{"compound": "bcc indium", "method": "HSE06", "calculated band gap Eg [eV]": 0.00, "observed": "In (I4/mmm): band gap 0 eV (a metal, no gap)"}
{"compound": "Mg2Pd4Sn3", "space_group": "C2/m", "method": "HSE06", "calculated band gap Eg [eV]": 0.00}